Calculations on a thin film exposing the (11$\bar{2}$0) face of niobium nitride (NbN) (about 9 Å thick, with In for the outermost Nb) with LDA yield a work function of 4.20 eV.
Calculations on the (110) surface of β-SrSi2 (I41/amd) (6.2 Å film) with PBEsol+D3 yield a work function of 3.38 eV.
With PBE, we obtain for the (11-20) surface of Ti2Pt2GeSi (R3m) (4.2 Å film) a work function of 4.05 eV.
Calculations on L12 Fe$_{3}$Pt(111) (Pm$\bar{3}$m) (10.6 Å film) with PBEsol yield a work function of 5.04 eV.
Calculations on a thin film exposing the (001) face of CoGeNiSi (about 9 Å thick (on the ordered crystal's own axes), with Ir for the outermost Co) with PBE yield a work function of 4.55 eV.
Calculations on orthorhombic CN$_{2}$Nb$_{2}$Ta(001) (Immm) (4.7 Å film) with PBEsol yield a work function of 3.68 eV.
Calculations on the (100) surface of SrCuMnAs2 (I-4m2) (4.0 Å film) with PBEsol yield a work function of 4.08 eV.
Calculations on the (100) facet of tetragonal indium bismuthide (InBi) (P4/nmm) (7.3 Å film) with PBEsol yield a work function of 3.95 eV.